Calculated properties

Formula	Symmetry	Method	Calculated energy gap [eV]
C2H6N2O	P212121, orthorhombic	hybrid DFT (HSE06)	6.63
Pb2HgO6S	P-1, triclinic	r2SCAN+rVV10	2.98
Cr2BaRb2O8	R-3m, rhombohedral	hybrid DFT (HSE06)	4.47
TiH2Br3	P63/mmc, hexagonal	hybrid DFT (HSE06)	2.40